DFT results

| Compound | Symmetry | System | Functional | Result | measured |
|---|---|---|---|---|---|
| AgIn | Pmma | - | LDA (VWN) | DOS within ~0.2 eV of E$_{F}$ 0.284 states/eV per atom; average Fermi velocity 9.034 10⁵ m/s | - |
| TaMoRuPt | Pmmm | - | r2SCAN | DOS within ~0.2 eV of E$_{F}$ 0.696 states/eV per atom; average Fermi velocity 5.891 10⁵ m/s | - |
| B2 PdCu | Pm$\bar{3}$m | -1.5% biaxial strain parallel to (111) | LDA | DOS within ~0.2 eV of E$_{F}$ 0.930 states/eV per atom; average Fermi velocity 3.233 10⁵ m/s; strain energy 6.948 meV/atom; ⟨σ$_{∥}$⟩ (tension positive) -5.915 GPa | - |
| CuAl2-type CuIn2 | I4/mcm | - | PBEsol+SOC | DOS within ~0.2 eV of E$_{F}$ 0.373 states/eV per atom | - |
| Mg4Zn2In | R-3m | - | PBEsol | DOS within ~0.2 eV of E$_{F}$ 0.383 states/eV per atom; c$_{11}$ 60.93 GPa; c$_{12}$ 48.49 GPa; c$_{13}$ 28.20 GPa; c$_{33}$ 59.29 GPa; c$_{44}$ 13.99 GPa | - |
| Ru$_{3}$Si$_{2}$ | P$\bar{3}$m1 | - | HSE06 | DOS within ~0.2 eV of E$_{F}$ 0.814 states/eV per atom | - |
| B2 CoFe | - | -1% biaxial strain parallel to (111) | HSE06 | DOS within ~0.2 eV of E$_{F}$ 0.132 states/eV per atom; DOS spin polarization near E$_{F}$ 71.42 %; highest spin moment of any atom 3.326 μ_B; strain energy 2.859 meV/atom; ⟨σ$_{∥}$⟩ (tension positive) -4.089 GPa | unstrained CoFe (Pm-3m): ordered moment 2.9 μB (for Fe) |
| Cu5Sb | C2/m | - | WC | DOS within ~0.2 eV of E$_{F}$ 0.279 states/eV per atom | - |